DFT results

At the DFT-PBEsol level, spinel LiCr2O4 (in the unit cell of LiMo2O4) (remark: doubtful: the average over energy may be far from the value at the Fermi level itself, and can even change the other way) shows a density of states within about 0.4 eV of the Fermi level of 0.522 states/eV per atom.
According to DFT-PBEsol, Ba2 O6 Ti1 Zr1 (space group P4/mmm, No. 123) (-0.5% uniaxial deformation along [001]) has an energy relative to the unstrained cell of 0.345 meV/atom and a uniaxial stress, positive in tension of -1.423 GPa.
At the rev-vdW-DF2 level, HO (space group P41212) shows an elastic constant C13 of 9.57 GPa, an elastic constant C33 of 29.60 GPa, an elastic constant C44 of 12.77 GPa and a Poisson's ratio (Hill average) of 0.205.
According to DFT-PBE, O5 Ta1 V1 (space group P21/m, No. 11) (-0.5% uniaxial deformation along [100]) has a hole mass (harmonic mean over directions) of 2.482 m_e.
At the r2SCAN+SOC level, Pb3Si5 (space group Pmm2) shows a density of states within about 0.2 eV of the Fermi level of 0.218 states/eV per atom.
According to DFT-PBEsol, L11 PtCu (space group R-3m) has a mean Fermi velocity of 7.219 10⁵ m/s.
At the rVV10 level, Ge2 Se1 Te1 (space group Pmc21, No. 26) ((001) biaxial strain, ε = -1.2%) shows an energy relative to the unstrained cell of 1.730 meV/atom and a mean in-plane stress, positive in tension of -0.942 GPa.
At the AM05 level, 2H-CuInO2 (space group P63/mmc, No. 194) (+3% uniaxial deformation along [0001]) shows an energy relative to the unstrained cell of 8.857 meV/atom.